First-principles data

Within r²SCAN on r²SCAN+rVV10 geometries, a free-standing (011) film of 12 cation layers cut from polar orthorhombic (Pca21) Hf0.5Zr0.5O2 (polar axis c, Hf and Zr in alternate planes, bare) (remark: not checked against measurements; it may have no barrier to the lower form; only metastable) is found to have an E<sub>vac</sub> at the face with positive polarisation charge referenced to E<sub>vac</sub> at the face with negative polarisation charge of -2.99 eV.
an isolated slab with 3 metal-atom layers built from bulk ferroelectric Pca21 HfO<sub>2</sub> in the (111) orientation (bulk P along [001], 4 surface oxygen per face per 45 Å² cell replaced, each by 2 fluorine atoms) was studied in r²SCAN+rVV10 (remark: not checked against measurements; it may have no barrier to the lower form; only metastable), where its E<sub>vac</sub> at the face with positive polarisation charge referenced to E<sub>vac</sub> at the face with negative polarisation charge equals -0.64 eV and its IE shift vs. bare film (from bulk E<sub>v</sub>, avg. of both faces) equals 2.27 eV.
Within PBEsol on r²SCAN+rVV10 geometries, an isolated slab with 8 metal-atom layers built from bulk ferroelectric Pca21 ZrO<sub>2</sub> in the (101) orientation (bare surfaces, in-plane lattice vectors optimized, as-cleaved areas, polar c-axis, faces assigned from the as-cleaved polarization) (remark: not checked against measurements; the film left that phase as it relaxed, and what it became depends on the search) is found to have an E<sub>vac</sub> at the face with positive polarisation charge referenced to E<sub>vac</sub> at the face with negative polarisation charge of -0.01 eV.
Within PBEsol on r²SCAN+rVV10 geometries, the 6-cation-layer free-standing (0001) slab of hexagonal wurtzite GaN (P63mc) (3 H⁺ on the negative surface balanced by as many OH⁻ on the positive surface, adsorbed in a 35 Å² (2×2) cell) (remark: not checked against measurements; sensitive to the arrangement of H) is found to have an E<sub>vac</sub> at the face with positive polarisation charge referenced to E<sub>vac</sub> at the face with negative polarisation charge of 0.85 eV.